Calculated properties

Within r²SCAN, Sr2Ta2O7 (#227) is found to have an electronic contribution to the dielectric constant of 4.53, an ionic contribution to the dielectric constant of 90.0, a refractive index of 2.13, an optical birefringence of 0.000, a reflectivity below the band gap of 0.130 and an electronic polarisability of 19.4 Å³ per formula unit.
Within r2SCAN and r2SCAN+rVV10, Sr3Te2Se (#164) is found to have an electronic contribution to the dielectric constant of 5.20, an ionic contribution to the dielectric constant of 5.13, a refractive index of 2.28, an optical birefringence of 0.006, a reflectivity below the band gap of 0.152 and an electronic polarisability of 29.0 Å³ per formula unit.